Calculated properties

crystal & space group & case & method & remark & result & experiment \\
\hline
orthorhombic disilicon dinitride oxide & Cmc2$_1$, no. 36 & carbon-for-nitrogen substitution (CN), 1 out of 12 & optB88-vdW & - & computed widest DOS gap near the Fermi level E$_F$ 3.600 eV; computed HOMO-LUMO gap 1.150 eV & - \\
cubic LiAg$_2$Cd & Fm$\bar{3}$m, no. 225 & - & PET-MAD-S 1.6 (machine-learned potential) & - & formation energy from the elements -0.16 eV per atom & - \\
B1 zirconium nitride & - & neutral interstitial hydrogen atom (H$_{\mathrm{i}}$), zirconium-rich, 54 atoms/cell & DFT (r2SCAN) & doubtful & defect formation enthalpy ΔH$_f$ 1.51 eV & - \\
CsI & Fm-3m & (110) surface, 8.1 Å film & HSE06@PBE & - & computed VBM–CBM gap 4.20 eV & bulk CsI (B2 (CsCl-type), Pm-3m): band gap 6.3 eV \\
monoclinic AsPS$_3$ & P2$_1$/c, no. 14 & two-dimensional structure, 2-layer-thick film & PBE+D3(BJ) & - & computed VBM–CBM gap 1.82 eV & - \\
monoclinic TiPtSi$_2$ & P2$_1$/m, no. 11 & - & DFT (PBEsol) & - & volume per atom 15.3 Å³/atom & - \\
tetragonal calcium chromate & I4$_1$/amd, no. 141 & - & DFT (PBE) & - & lattice parameter along the a axis 7.337 angstrom; c 6.314 angstrom; crystallographic density D$_x$ 3.050 g/cm^3; average nearest-neighbour interatomic distance 1.785 angstrom; shortest interatomic distance 1.657 angstrom & a = 7.25, c = 6.34 Å (ZrSiO4 type), density 3.14 g/cm³ (chromatite) \\
HfSeTe & - & antimony-for-selenium substitution (SbSe) in a sheet, 8.33% Sb doping & DFT (LDA) & - & average DOS within approximately ±0.4 eV of the Fermi level 0.210 states/eV per atom & - \\
orthorhombic ordered Ta$_{0.5}$Nb$_{0.5}$N(100) surface & Imm2, no. 44 & t$_{film}$ = 8.7 Å & PET-OMAD-S (machine-learned potential) & - & surface energy γ 3.26 J/m^2 & - \\
tetragonal PtNi$_3$Si$_8$ & P4/mmm, no. 123 & - & BLYP & - & average DOS within approximately ±0.4 eV of the Fermi level 0.295 states/eV per atom & - \\
tetragonal ordered Mg$_{0.25}$Cd$_{0.5}$Zn$_{0.25}$Te & I$\bar{4}$, no. 82 & neutral vacancy on the magnesium sublattice (VMg), 32-atom supercell & DFT (PBE) & - & average outward relaxation of the first-neighbor shell around the defect -0.190 angstrom; largest host-atom relaxation distance 0.190 angstrom & - \\
hexagonal hafnium disulfide & P6$_3$/mmc, no. 194 & two-dimensional structure, 4-layer-thick film & DFT (LDA) & - & EA 6.30 eV & - \\
tetragonal RbLaAu$_4$O$_8$ & I$\bar{4}$, no. 82 & - & HSE06@PBE & - & computed widest DOS gap near the Fermi level E$_F$ 3.150 eV; computed HOMO-LUMO gap 3.150 eV & - \\
rhombohedral ordered In$_{0.5}$GaAl$_{0.5}$O$_3$ & R3, no. 146 & lead-for-indium substitution (PbIn), 1 out of 4 & DFT (PBE) & doubtful: it includes the strain energy of another functional's geometry & substitutional energy 2.55 eV & - \\
monoclinic InGaAlSb$_3$(010) surface & Cm, no. 8 & t$_{film}$ = 19.9 Å & DFT (r2SCAN) & - & ionization potential 4.79 eV & - \\
wurtzite gallium arsenide(11$\bar{2}$0) surface & - & t$_{film}$ = 10.2 Å & PBE0@PBE & - & computed VBM–CBM gap 2.54 eV & bulk GaAs (phase not stated): band gap 1.4 eV (cesiated surface) \\